Computed values

| Formula | Space group | Functional | Total magnetic moment per atom [μB per atom] |
|---|---|---|---|
| Cr1 K3 O4 | No. 42 | r²SCAN+U | 0.0 |
| Ca1 Ge2 Mn1 Rh1 | No. 119 | r2SCAN meta-GGA | 0.0 |
| Ag1 F12 Tl4 Zn3 | No. 229 | r2SCAN meta-GGA | 0.0 |
| Cs3CePu2Se6 | C2/m | r²SCAN+rVV10 | 0.9 |
| Ni4Rh3 | I4/mmm | r2SCAN meta-GGA | 0.9 |
| I5 Rb2 V1 | No. 8 | r²SCAN+U+rVV10 | 0.0 |
| Fe1 In1 La1 | No. 12 | r2SCAN meta-GGA | 0.0 |
| Na2 O3 Rh1 | No. 12 | r2SCAN meta-GGA | 0.2 |
| Li4MnRhO6 | C2 | r²SCAN+U | 0.0 |
| Cr1 Fe5 Ti6 | No. 71 | r2SCAN meta-GGA | 0.3 |
| Al4 Hg1 Mn1 Se8 | No. 81 | r²SCAN+rVV10 | 0.0 |
| Ag1 Cu1 F6 Pt1 | No. 102 | r²SCAN+U | 0.0 |
| CsFe2Cl8 | C2/m | r²SCAN+U+rVV10 | 0.0 |
| La3Y4Ag | P4/mmm | r2SCAN meta-GGA | 0.0 |
| Ga4 Mn1 Rh2 | No. 123 | r2SCAN meta-GGA | 0.0 |
| Al3 Cr1 Ge2 Y3 | No. 189 | r2SCAN meta-GGA | 0.0 |
| Pu2 S5 U1 | No. 62 | r2SCAN meta-GGA | 1.5 |
| Mg1 Np3 O12 Tl2 | No. 12 | r2SCAN meta-GGA | 0.1 |
| NiSn2F6 | C2/c | r²SCAN+U | 0.0 |
| K2CuCoCl6 | P-1 | r²SCAN+U | 0.0 |
| PuOs3B2 | P6/mmm | r2SCAN meta-GGA | 0.0 |
| Cu2 O9 Ra4 Sc2 | No. 69 | r2SCAN meta-GGA | 0.0 |
| Al1 Fe1 K1 Mg2 O12 Si3 | No. 1 | r²SCAN+U | 0.0 |
| Li1 Mn1 Na1 O3 | No. 12 | r²SCAN+U | 0.5 |